First-principles data

According to PBEsol on r²SCAN geometries, Cr impurity in copper dialuminide (space group I4/mcm) (chemical potentials bounded by the elemental phases or spontaneous vacancy formation, competing compounds not considered) (remark: the same calculation in r2SCAN missed its lab check; this route is in doubt) has a Q (V_Al mechanism, equilibrium, Cu-rich, from the most stable site) of 1.88 eV and an activation energy for Al-vacancy-mediated diffusion at equilibrium under Al-rich conditions, referenced to the most stable site of 2.69 eV.
At the PBEsol on r²SCAN geometries level, dissolved Au in TiAl3 (space group I4/mmm) (rich limits set by the pure elements or spontaneous vacancies, ignoring other compounds) (remark: the same calculation in r2SCAN missed its lab check; this route is in doubt) shows a Q (V_Al mechanism, equilibrium, Ti-rich, from the most stable site) of 3.00 eV and an activation energy for Al-vacancy-mediated diffusion at equilibrium under Al-rich conditions, referenced to the most stable site of 3.69 eV.